Computed values

monoclinic HfO2 (P21/c), Sn on Hf's site next to W on Hf's site, charge -1, spin 1/2, about C1 symmetry, nucleus: Hf with 7 O at 2.05 to 2.24 Å, 3.4 Å from the atom with the most spin by r2SCAN on HSE06 geometries (remark: hardly checked against measurements for such a metal; this charge is never the stable one; may be spin-contaminated; the isotropic part lacks core polarization) -> isotropic ¹⁷⁷Hf hyperfine coupling a 15.7 MHz, axial ¹⁷⁷Hf hyperfine coupling b (A∥ = a + 2b) 0.45 MHz